sodium bismuth uranium selenide (NaBi₂USe₆) [R3, rhombohedral] was studied in r2SCAN+rVV10, where its selenium 4p occupation number per atom equals 4.5 and its centre of gravity of the occupied Se 4p states with respect to the top of the valence band equals -1.85 eV.